{"formula": "clean RuAl(110) surface", "case": "ordered monolayer of the thiol C2H6S (R-SH → RS* + ½ H2, R = ethyl), 2-molecule cell, 5.32 molecules/nm²", "xc": "r2SCAN+rVV10 on rev-vdW-DF2 geometries", "remark": "this kind of calculation missed its lab check; r2SCAN+rVV10's magnetism here may be an artefact; such changes were mostly too negative", "work function change upon coating [eV]": -1.39}
{"formula": "clean rhodium (111) surface", "case": "ordered monolayer of the phosphonic acid C8H19O3P (R-PO(OH)2 → RPO3H* + ½ H2, R = octyl), 2-molecule cell, 4.6 molecules/nm²", "xc": "optB88-vdW on rev-vdW-DF2 geometries", "remark": "this kind of calculation missed its lab check; such changes were mostly too negative; noisy by about 0.05 eV", "work function change upon coating [eV]": -1.52}
{"formula": "clean silver (111) surface", "case": "ordered monolayer of the thiol C7H8S (R-SH → RS* + ½ H2, R = benzyl), 2-molecule cell, 3.97 molecules/nm²", "xc": "optB88-vdW on rev-vdW-DF2 geometries", "remark": "this kind of calculation missed its lab check; without the metal adatoms that real thiolates bind; such changes were mostly too negative; noisy by about 0.05 eV", "work function change upon coating [eV]": -0.59}
{"formula": "clean nickel (111) surface", "case": "ordered monolayer of the carboxylic acid C12H24O2 (R-COOH → RCOO* + ½ H2, R = undecyl), 1-molecule cell, 3.85 molecules/nm²", "xc": "rev-vdW-DF2", "remark": "this kind of calculation missed its lab check; such changes were mostly too negative", "work function change upon coating [eV]": -1.26}
{"formula": "clean tantalum (110) surface", "case": "ordered monolayer of the amine C6H7N (R-NH2 → RNH2*, R = phenyl), 2-molecule cell, 3.72 molecules/nm²", "xc": "optB88-vdW on rev-vdW-DF2 geometries", "remark": "this kind of calculation missed its lab check; such changes were mostly too negative; noisy by about 0.05 eV; a ring has leant over, and binds through its carbons", "work function change upon coating [eV]": -2.05}
{"formula": "bare GaN(10-10)", "case": "ordered monolayer of the phosphonic acid C18H39O3P (R-PO(OH)2 → RPO3H* + H*, R = octadecyl, H* on a surface anion), 3.04 molecules per nm², 1 per cell", "xc": "rev-vdW-DF2", "remark": "this kind of calculation missed its lab check; such changes were mostly too negative; protons moved, so the layer isn't quite the equation's product", "vacuum level shift ΔE_vac on coating, excluding band bending [eV]": 0.47}
{"formula": "bare θ-TaN(0001), ending in Ta", "case": "ordered monolayer of the carboxylic acid C5H10O2 (R-COOH → RCOO* + ½ H2, R = butyl), 4.48 molecules per nm², 1 per cell", "xc": "optB88-vdW on rev-vdW-DF2 geometries", "remark": "this kind of calculation missed its lab check; such changes were mostly too negative; noisy by about 0.05 eV; a carboxylate has bent over, and binds through its carbon too", "work function change upon coating [eV]": -2.32}
{"formula": "clean iridium (111) surface", "case": "ordered monolayer of the phosphonic acid C11H26NO3P (R-PO(OH)2 → RPO3H* + ½ H2, R = 11-aminoundecyl), 2-molecule cell, 4.49 molecules/nm²", "xc": "BEEF-vdW on rev-vdW-DF2 geometries", "remark": "this kind of calculation missed its lab check; such changes were mostly too negative", "work function change upon coating [eV]": -2.37}
{"formula": "clean MgO(100) surface", "case": "ordered monolayer of the phosphonic acid C10H6F17O3P (R-PO(OH)2 → RPO3H* + H*, R = 1H,1H,2H,2H-perfluorodecyl, H* on a surface anion), 2-molecule cell, 3.25 molecules/nm²", "xc": "r2SCAN+rVV10 on rev-vdW-DF2 geometries", "remark": "this kind of calculation missed its lab check; such changes were mostly too negative", "vacuum level shift ΔE_vac on coating, excluding band bending [eV]": 2.73}
{"formula": "clean platinum (111) surface", "case": "ordered monolayer of the amine C18H39N (R-NH2 → RNH2*, R = octadecyl), 2-molecule cell, 4.28 molecules/nm²", "xc": "optB88-vdW on rev-vdW-DF2 geometries", "remark": "this kind of calculation missed its lab check; such changes were mostly too negative; noisy by about 0.05 eV", "work function change upon coating [eV]": -3.39}
{"formula": "clean aluminum (111) surface", "case": "ordered monolayer of the carboxylic acid C13H26O2 (R-COOH → RCOO* + ½ H2, R = dodecyl), 2-molecule cell, 4.15 molecules/nm²", "xc": "BEEF-vdW on rev-vdW-DF2 geometries", "remark": "this kind of calculation missed its lab check; such changes were mostly too negative; a thicker slab binds a little more weakly", "work function change upon coating [eV]": -1.50}
{"formula": "clean Cu2O(111) surface", "case": "ordered monolayer of the sulfonic acid C6H6O3S (R-SO3H → RSO3* + H*, R = phenyl, H* on a surface anion), 3-molecule cell, 4.84 molecules/nm²", "xc": "rev-vdW-DF2", "remark": "this kind of calculation missed its lab check; such changes were mostly too negative; a non-stoichiometric surface may be more stable; not every molecule is bonded to the surface; protons moved, so the layer isn't quite the equation's product; includes a rearrangement of the surface", "vacuum level shift ΔE_vac on coating, excluding band bending [eV]": 0.34}
{"formula": "clean TiN(100) surface", "case": "ordered monolayer of the alkyne C20H38 (R-C≡CH → RCC* + ½ H2, R = octadecyl), 1-molecule cell, 3.74 molecules/nm²", "xc": "BEEF-vdW on rev-vdW-DF2 geometries", "remark": "this kind of calculation missed its lab check; such changes were mostly too negative", "work function change upon coating [eV]": 0.93}
{"formula": "β-Mo2N, clean (001) surface", "case": "ordered monolayer of the phosphonic acid C6H7O3P (R-PO(OH)2 → RPO3H* + ½ H2, R = phenyl), 2-molecule cell, 3.69 molecules/nm²", "xc": "rev-vdW-DF2", "remark": "this kind of calculation missed its lab check; r2SCAN+rVV10's magnetism here may be an artefact; such changes were mostly too negative; protons moved, so the layer isn't quite the equation's product", "work function change upon coating [eV]": -1.34}
{"formula": "clean wurtzite ZnO(10-10)", "case": "ordered monolayer of the amine C18H39N (R-NH2 → RNH2*, R = octadecyl), 3-molecule cell, 4.47 molecules/nm²", "xc": "r2SCAN+rVV10 on rev-vdW-DF2 geometries", "remark": "this kind of calculation missed its lab check; such changes were mostly too negative", "vacuum level shift ΔE_vac on coating, excluding band bending [eV]": -2.57}
{"formula": "bare monoclinic ZrO2(-111)", "case": "ordered monolayer of the thiol C7H8S (R-SH → RS* + H*, R = benzyl, H* on a surface anion), 4.51 molecules per nm², 2 per cell", "xc": "rev-vdW-DF2", "remark": "this kind of calculation missed its lab check; such changes were mostly too negative; protons moved, so the layer isn't quite the equation's product", "vacuum level shift ΔE_vac on coating, excluding band bending [eV]": -1.27}
{"formula": "clean niobium (110) surface", "case": "ordered monolayer of the carboxylic acid C13H26O2 (R-COOH → RCOO* + ½ H2, R = dodecyl), 1-molecule cell, 4.34 molecules/nm²", "xc": "BEEF-vdW on rev-vdW-DF2 geometries", "remark": "this kind of calculation missed its lab check; such changes were mostly too negative; a carboxylate has bent over, and binds through its carbon too", "work function change upon coating [eV]": -1.08}
{"formula": "clean tungsten (110) surface", "case": "ordered monolayer of the alcohol C10H5F17O (R-OH → RO* + ½ H2, R = 1H,1H,2H,2H-perfluorodecyl), 1-molecule cell, 3.54 molecules/nm²", "xc": "r2SCAN+rVV10 on rev-vdW-DF2 geometries", "remark": "this kind of calculation missed its lab check; such changes were mostly too negative", "work function change upon coating [eV]": -0.14}
{"formula": "TiO2(101) (anatase, clean surface)", "case": "ordered monolayer of the carboxylic acid C13H23F3O2 (R-COOH → RCOO* + H*, R = 12,12,12-trifluorododecyl, H* on a surface anion), 3-molecule cell, 3.88 molecules/nm²", "xc": "rev-vdW-DF2", "remark": "this kind of calculation missed its lab check; such changes were mostly too negative; protons moved, so the layer isn't quite the equation's product", "vacuum level shift ΔE_vac on coating, excluding band bending [eV]": -0.29}
{"formula": "OH/NH-terminated β-Si3N4(0001) (6.0 and 6.0 nm⁻², respectively)", "case": "ordered monolayer of the silanetriol C6H3F5O3Si (O-H* + R-Si(OH)3 → O-Si(OH)2R* + H2O, R = pentafluorophenyl), 1-molecule cell, 2 molecules/nm²", "xc": "BEEF-vdW on rev-vdW-DF2 geometries", "remark": "this kind of calculation missed its lab check; such changes were mostly too negative; the silanes aren't cross-linked", "vacuum level shift ΔE_vac on coating, excluding band bending [eV]": -1.19}
{"formula": "clean palladium (111) surface", "case": "ordered monolayer of the carboxylic acid C5H10O2 (R-COOH → RCOO* + ½ H2, R = butyl), 2-molecule cell, 4.36 molecules/nm²", "xc": "optB88-vdW on rev-vdW-DF2 geometries", "remark": "this kind of calculation missed its lab check; r2SCAN+rVV10's magnetism here may be an artefact; such changes were mostly too negative; noisy by about 0.05 eV", "work function change upon coating [eV]": -1.19}
{"formula": "fully H-terminated diamond (111), i.e. one H atop each top-layer C", "case": "ordered monolayer of the alkene C12H7F17 (C-H* + R-CH=CH2 → C-CH2CH2R*, R = 1H,1H,2H,2H-perfluorodecyl), 1-molecule cell, 3.04 molecules/nm²", "xc": "BEEF-vdW on rev-vdW-DF2 geometries", "remark": "this kind of calculation missed its lab check; such changes were mostly too negative", "vacuum level shift ΔE_vac on coating, excluding band bending [eV]": 0.54}
{"formula": "bare tetragonal SrTiO3(001), SrO-ended", "case": "ordered monolayer of the phosphonic acid C18H39O3P (R-PO(OH)2 → RPO3H* + H*, R = octadecyl, H* on a surface anion), 1-molecule cell, 3.3 molecules/nm²", "xc": "rev-vdW-DF2", "remark": "this kind of calculation missed its lab check; such changes were mostly too negative; protons moved, so the layer isn't quite the equation's product; includes a rearrangement of the surface", "vacuum level shift ΔE_vac on coating, excluding band bending [eV]": 1.54}
{"formula": "α-quartz SiO2(10-10) with 7.6 vicinal silanols per nm²", "case": "ordered monolayer of the silanetriol C6H8O3Si (O-H* + R-Si(OH)3 → O-Si(OH)2R* + H2O, R = phenyl), 2-molecule cell, 3.82 molecules/nm²", "xc": "BEEF-vdW on rev-vdW-DF2 geometries", "remark": "this kind of calculation missed its lab check; such changes were mostly too negative; the silanes aren't cross-linked", "vacuum level shift ΔE_vac on coating, excluding band bending [eV]": -0.70}
{"formula": "clean gold (111) surface", "case": "ordered monolayer of the carboxylic acid C7HF5O2 (R-COOH → RCOO* + ½ H2, R = pentafluorophenyl), 2-molecule cell, 3.43 molecules/nm²", "xc": "optB88-vdW on rev-vdW-DF2 geometries", "remark": "this kind of calculation missed its lab check; such changes were mostly too negative; noisy by about 0.05 eV; without the herringbone reconstruction", "work function change upon coating [eV]": 0.89}
{"formula": "clean titanium (0001) surface", "case": "ordered monolayer of the carboxylic acid C11H5F17O2 (R-COOH → RCOO* + ½ H2, R = 1H,1H,2H,2H-perfluorodecyl), 1-molecule cell, 3.37 molecules/nm²", "xc": "r2SCAN+rVV10 on rev-vdW-DF2 geometries", "remark": "this kind of calculation missed its lab check; r2SCAN+rVV10's magnetism here may be an artefact; such changes were mostly too negative; a carboxylate has bent over, and binds through its carbon too; without spin, though the layer may be magnetic", "work function change upon coating [eV]": 0.04}
{"formula": "pristine m-WO3(001)", "case": "ordered monolayer of the phosphonic acid C6H2F5O3P (R-PO(OH)2 → RPO3H* + H*, R = pentafluorophenyl, H* on a surface anion), 2-molecule cell, 3.69 molecules/nm²", "xc": "r2SCAN+rVV10 on rev-vdW-DF2 geometries", "remark": "this kind of calculation missed its lab check; such changes were mostly too negative; protons moved, so the layer isn't quite the equation's product", "vacuum level shift ΔE_vac on coating, excluding band bending [eV]": -0.58}
{"formula": "hydroxylated monoclinic-phase HfO2 (-111) bearing 2.3/nm² terminal OH and 2.3/nm² bridging OH", "case": "ordered monolayer of the silanetriol C4H12O3Si (O-H* + R-Si(OH)3 → O-Si(OH)2R* + H2O, R = butyl), 1-molecule cell, 2.29 molecules/nm²", "xc": "rev-vdW-DF2", "remark": "this kind of calculation missed its lab check; such changes were mostly too negative; the silanes aren't cross-linked; protons moved, so the layer isn't quite the equation's product; includes a rearrangement of the surface", "vacuum level shift ΔE_vac on coating, excluding band bending [eV]": -1.30}
{"formula": "clean NiAl(110) surface", "case": "ordered monolayer of the phosphonic acid C7H9O3P (R-PO(OH)2 → RPO3H* + ½ H2, R = benzyl), 2-molecule cell, 4.33 molecules/nm²", "xc": "r2SCAN+rVV10 on rev-vdW-DF2 geometries", "remark": "this kind of calculation missed its lab check; such changes were mostly too negative", "work function change upon coating [eV]": -1.76}
{"formula": "clean TiC(100) surface", "case": "ordered monolayer of the carboxylic acid C13H26O2 (R-COOH → RCOO* + ½ H2, R = dodecyl), 2-molecule cell, 4.29 molecules/nm²", "xc": "r2SCAN+rVV10 on rev-vdW-DF2 geometries", "remark": "this kind of calculation missed its lab check; such changes were mostly too negative", "work function change upon coating [eV]": -0.48}
{"formula": "bare Cu(110)", "case": "ordered monolayer of the carboxylic acid C9H18O2 (R-COOH → RCOO* + ½ H2, R = octyl), 3.72 molecules per nm², 1 per cell", "xc": "optB88-vdW on rev-vdW-DF2 geometries", "remark": "this kind of calculation missed its lab check; such changes were mostly too negative; noisy by about 0.05 eV; a thicker slab binds a little more weakly", "work function change upon coating [eV]": -0.25}
{"formula": "β-Ga2O3, clean (010) surface", "case": "ordered monolayer of the thiol C18H38S (R-SH → RS* + H*, R = octadecyl, H* on a surface anion), 2-molecule cell, 2.91 molecules/nm²", "xc": "r2SCAN+rVV10 on rev-vdW-DF2 geometries", "remark": "this kind of calculation missed its lab check; such changes were mostly too negative", "vacuum level shift ΔE_vac on coating, excluding band bending [eV]": -1.03}